First-principles data

DFT-r2SCAN predicts that W2TeSeI2 in No. 44 has a ρ_calc of 8.77 g/cm³, an energy relative to competing phases of 119 meV per atom and an E_coh of 4.07 eV/atom.
r2SCAN+U predicts that CrMn7O12 in No. 15 has a ρ_calc of 4.96 g/cm³ and an energy relative to competing phases of 2 meV per atom.
DFT-r2SCAN predicts that magnesium nitride chloride in No. 156 has a ρ_calc of 2.86 g/cm³, an energy relative to competing phases of 15 meV per atom and an E_coh of 3.75 eV/atom.
r2SCAN+rVV10 predicts that GaIn2BiS6 in No. 11 has a ρ_calc of 4.99 g/cm³, an energy relative to competing phases of -3 meV per atom and an E_coh of 3.65 eV/atom.